Calculated properties

La2VWN4 in P4/mmm, tetragonal, (1,1) superlattice | DFT-HSE06 | volume: 13.8 A^3/atom
PtMn2Ni2 in P4/n, 2 + 2 superlattice | PET-OMat-S (machine-learned potential) | bulk modulus K: 249 GPa
TaVCo2Ni2Si6 in Pm, 1 + 1 superlattice | SevenNet-l3i5 (machine-learned potential) | bulk modulus K: 176 GPa
ordered Sn0.5Si0.5O2 in Cmmm, orthorhombic | PBE0-1/3 | calculated bandgap energy: 5.75 eV